First-principles data

PdV [Pmma], uniaxially strained by +0.75% along [100]
functional: DFT-HSE06
D(E) averaged from about 0.2 eV below to about 0.2 eV above E<sub>F</sub>: 0.918 states/eV per atom
⟨v<sub>F</sub>⟩: 3.697 10⁵ m/s
energy relative to the unstrained structure: 0.710 meV/atom
uniaxial stress (tension positive): 1.440 GPa

Ag<sub>2</sub>LaSrSb<sub>2</sub> [P-3m1]
functional: vdW-DF-cx
D(E) averaged from about 0.2 eV below to about 0.2 eV above E<sub>F</sub>: 0.379 states/eV per atom

ZnAgCu [P3m1]
functional: DFT-HSE06
D(E) averaged from about 0.2 eV below to about 0.2 eV above E<sub>F</sub>: 0.226 states/eV per atom
⟨v<sub>F</sub>⟩: 13.56 10⁵ m/s

1T-TiTe2 [P-3m1], +1.5% shear strain between [1-100] and [11-20]
functional: r²SCAN+D3(BJ)
D(E) averaged from about 0.2 eV below to about 0.2 eV above E<sub>F</sub>: 0.426 states/eV per atom
⟨v<sub>F</sub>⟩: 4.000 10⁵ m/s
energy relative to the unstrained structure: 0.568 meV/atom
shear stress component: 0.462 GPa

TaSi [Pnma], uniaxially strained by -0.5% along [001]
functional: r²SCAN+SOC
D(E) averaged from about 0.2 eV below to about 0.2 eV above E<sub>F</sub>: 0.472 states/eV per atom
energy relative to the unstrained structure: 0.423 meV/atom
uniaxial stress (tension positive): -1.817 GPa

cubic FeSrO<sub>3</sub>, uniaxially strained by +4.5% along [001]
functional: r²SCAN+rVV10
D(E) averaged from about 0.2 eV below to about 0.2 eV above E<sub>F</sub>: 0.161 states/eV per atom
spin polarisation of the electronic states near the Fermi level: 21.67 %
highest spin magnetic moment among all atomic sites: 3.380 μ_B
energy relative to the unstrained structure: 12.66 meV/atom
uniaxial stress (tension positive): 8.194 GPa
experimental value: unstrained FeSrO3 (cubic perovskite, Pm-3m): ordered moment 2.7 μB (for Fe, spiral order, near-stoichiometric oxygen)

Mo<sub>2</sub>W [Cmmm]
functional: DFT (LDA)
D(E) averaged from about 0.2 eV below to about 0.2 eV above E<sub>F</sub>: 0.568 states/eV per atom

Ta3WCN3 [Pm]
functional: DFT-HSE06
D(E) averaged from about 0.2 eV below to about 0.2 eV above E<sub>F</sub>: 0.035 states/eV per atom

Al<sub>2</sub>Ru<sub>4</sub>WTi [P4/mmm]
functional: DFT-HSE06
D(E) averaged from about 0.2 eV below to about 0.2 eV above E<sub>F</sub>: 0.033 states/eV per atom

TiAl3-type InPd<sub>3</sub> [I4/mmm]
functional: HSE12s
D(E) averaged from about 0.2 eV below to about 0.2 eV above E<sub>F</sub>: 0.258 states/eV per atom
⟨v<sub>F</sub>⟩: 9.793 10⁵ m/s

HfZn5 [Cmmm]
functional: HISS
D(E) averaged from about 0.2 eV below to about 0.2 eV above E<sub>F</sub>: 0.275 states/eV per atom

TiYP<sub>2</sub> [R-3m]
functional: rMS-RPBEl
D(E) averaged from about 0.2 eV below to about 0.2 eV above E<sub>F</sub>: 0.529 states/eV per atom
⟨v<sub>F</sub>⟩: 4.308 10⁵ m/s

WV4C5 [P-6m2]
functional: optB86b-vdW
D(E) averaged from about 0.2 eV below to about 0.2 eV above E<sub>F</sub>: 0.948 states/eV per atom

HfIr [P4/mmm], on the lattice of NbIr
functional: HSE12s
D(E) averaged from about 0.2 eV below to about 0.2 eV above E<sub>F</sub>: 0.562 states/eV per atom
⟨v<sub>F</sub>⟩: 7.851 10⁵ m/s

Mg2PdIn [P4/mmm]
functional: DFT-PBEsol
D(E) averaged from about 0.2 eV below to about 0.2 eV above E<sub>F</sub>: 0.319 states/eV per atom
⟨v<sub>F</sub>⟩: 10.07 10⁵ m/s
G<sub>H</sub>: 24.36 GPa
aggregate Young's modulus Y (VRH): 65.91 GPa
direction-averaged ω<sub>p</sub>: 7.338 eV
ω<sub>p</sub> (basal plane): 7.173 eV

ZrNiCuSi2 [I-4m2]
functional: DFT-HSE06
D(E) averaged from about 0.2 eV below to about 0.2 eV above E<sub>F</sub>: 0.194 states/eV per atom
G<sub>H</sub>: 95.07 GPa
aggregate Young's modulus Y (VRH): 240.3 GPa
elastic tensor component C<sub>11</sub>: 266.0 GPa
elastic tensor component C<sub>12</sub>: 107.4 GPa
elastic tensor component C<sub>13</sub>: 123.9 GPa

Mg2TeH2 [I4/mmm]
functional: DFT-r2SCAN
D(E) averaged from about 0.2 eV below to about 0.2 eV above E<sub>F</sub>: 0.116 states/eV per atom

PtAuScMg [P4mm], lattice parameters set to MgScIrPt values
functional: WC+SOC
D(E) averaged from about 0.2 eV below to about 0.2 eV above E<sub>F</sub>: 0.411 states/eV per atom
⟨v<sub>F</sub>⟩: 7.062 10⁵ m/s

Ca2LaGaN [P4/mmm]
functional: r²SCAN+SOC
D(E) averaged from about 0.2 eV below to about 0.2 eV above E<sub>F</sub>: 0.971 states/eV per atom

Ag<sub>3</sub>Sc<sub>2</sub>Mg<sub>2</sub> [R-3m]
functional: DFT-PBEsol
D(E) averaged from about 0.2 eV below to about 0.2 eV above E<sub>F</sub>: 0.555 states/eV per atom
G<sub>H</sub>: 25.30 GPa
aggregate Young's modulus Y (VRH): 67.26 GPa
elastic tensor component C<sub>11</sub>: 116.3 GPa
elastic tensor component C<sub>12</sub>: 69.90 GPa
elastic tensor component C<sub>13</sub>: 32.26 GPa

InAu<sub>2</sub> [I4/mmm]
functional: LDA (VWN)+SOC
D(E) averaged from about 0.2 eV below to about 0.2 eV above E<sub>F</sub>: 0.329 states/eV per atom
⟨v<sub>F</sub>⟩: 10.95 10⁵ m/s

Mg4LaY [F-43m], -1.5% biaxial strain in the (110) plane
functional: DFT-PBEsol
D(E) averaged from about 0.2 eV below to about 0.2 eV above E<sub>F</sub>: 1.054 states/eV per atom
energy relative to the unstrained structure: 2.880 meV/atom
mean in-plane stress (negative in compression): -1.222 GPa

Bi<sub>2</sub>AgAu<sub>3</sub> [I4/mmm]
functional: OFR2
D(E) averaged from about 0.2 eV below to about 0.2 eV above E<sub>F</sub>: 0.420 states/eV per atom

C11b PdTi<sub>2</sub>
functional: sX-LDA
D(E) averaged from about 0.2 eV below to about 0.2 eV above E<sub>F</sub>: 0.557 states/eV per atom
⟨v<sub>F</sub>⟩: 4.783 10⁵ m/s

L10 PtPd [P4/mmm]
functional: DFT-r2SCAN
D(E) averaged from about 0.2 eV below to about 0.2 eV above E<sub>F</sub>: 1.771 states/eV per atom
⟨v<sub>F</sub>⟩: 3.370 10⁵ m/s
direction-averaged ω<sub>p</sub>: 7.688 eV
ω<sub>p</sub> (basal plane): 7.810 eV
Drude plasma energy ħω_p along the c axis: 7.438 eV
direction-averaged resistivity scaling figure of merit (ρ<sub>0λ</sub>): 4.341 10⁻¹⁶ Ω m²

PdMgSrGe<sub>2</sub> [I-4m2], under +3% shear between [100] and [001]
functional: DFT-PBEsol
D(E) averaged from about 0.2 eV below to about 0.2 eV above E<sub>F</sub>: 0.333 states/eV per atom
energy relative to the unstrained structure: 2.859 meV/atom
shear stress component: 1.498 GPa

Mg<sub>3</sub>Ba [P6<sub>3</sub>/mmc]
functional: DFT-r2SCAN
D(E) averaged from about 0.2 eV below to about 0.2 eV above E<sub>F</sub>: 0.906 states/eV per atom

HfSe [P63/mmc], on the lattice of TiSe
functional: DFT-PBEsol
D(E) averaged from about 0.2 eV below to about 0.2 eV above E<sub>F</sub>: 0.339 states/eV per atom
⟨v<sub>F</sub>⟩: 4.574 10⁵ m/s

ZrHfS<sub>3</sub>Te [P3m1], (0001) plane strained biaxially by +1.5%
functional: r²SCAN+D3(BJ)
D(E) averaged from about 0.2 eV below to about 0.2 eV above E<sub>F</sub>: 0.170 states/eV per atom
energy relative to the unstrained structure: 4.816 meV/atom
mean in-plane stress (negative in compression): 2.088 GPa

Cr2Ir [Fd-3m]
functional: LDA (VWN)
D(E) averaged from about 0.2 eV below to about 0.2 eV above E<sub>F</sub>: 0.738 states/eV per atom

MnFe5 [F-43m], at 5 GPa
functional: r²SCAN+rVV10
D(E) averaged from about 0.2 eV below to about 0.2 eV above E<sub>F</sub>: 0.388 states/eV per atom
spin polarisation of the electronic states near the Fermi level: 52.52 %
highest spin magnetic moment among all atomic sites: 3.559 μ_B

orthorhombic CuSrO<sub>2</sub>, 7.5 GPa
functional: DFT-r2SCAN
D(E) averaged from about 0.2 eV below to about 0.2 eV above E<sub>F</sub>: 0.164 states/eV per atom